At the r²SCAN+U level, calcium titanium rhenium oxide (Ca2TiReO6) [P21/m] shows a number of electrons in occupied 3d states per Ti atom of 2.0, a centre of gravity of the occupied Ti 3d states with respect to the top of the valence band of -5.05 eV, a number of electrons in occupied 5d states per Re atom of 4.6, a centre of gravity of the occupied Re 5d states with respect to the top of the valence band of -3.93 eV, a number of electrons in occupied 2p states per O atom of 5.1 and a centre of gravity of the occupied O 2p states with respect to the top of the valence band of -4.59 eV.